Computed values

crystal & space group & method & volume per atom [Å³ per atom] \\
\hline
LuCs$_2$IO$_6$ & Fm$\bar{3}$m & r2SCAN+rVV10 & 14.8 \\